According to r2SCAN+rVV10, the (110) facet of MgNi₄Th₆N₁₁ [Immm] has a surface energy of 1.62 J/m².

According to r²SCAN, the (010) facet of gallium antimonate [P2₁/c] has a surface energy of 1.29 J/m².

According to r²SCAN, the (112) facet of Ba₃Sc₂Te₂O₁₂ [P4₂/mcm] has a surface energy of 1.30 J/m².

According to PBEsol, the (103) facet of ZrIn₂₆ [I4/mmm] has a surface energy of 0.49 J/m².